β-gallia in C2/m, W_Ga defect, charge +2, spin 1/2, on the Ga site with 6 O at a mean 2.00 Å, about Cs symmetry, nucleus: Ga with 4 O at 1.82 to 1.89 Å, 3.38 Å from the atom with the most spin, mean of 2 alike by DFT-HSE06 (remark: the isotropic part lacks core polarization) => isotropic hyperfine parameter a(⁶⁹Ga) 77.4 MHz, anisotropic part (A∥ − a_iso)/2 of the ⁶⁹Ga hyperfine interaction 3.52 MHz
La2CCl in R-3m, r²SCAN geometry by HSE06 + Boltzmann transport with a constant mean free path (remark: the same calculation in r2SCAN missed its lab check; so anisotropic that a polycrystal's value can lie far from the mean) => initial slope dρ_H/dB of the ordinary Hall resistivity for B ∥ a at 295 K (negative if electron-like) -3.05 ×10⁻¹⁰ m³/C, ordinary part of the weak-field Hall coefficient at 295 K for H//c (R_H < 0 if electron-like) -5.10 ×10⁻¹⁰ m³/C, directional mean of the ordinary Hall coefficient for ω_cτ ≪ 1 at 295 K (R_H < 0 for electrons) -3.74 ×10⁻¹⁰ m³/C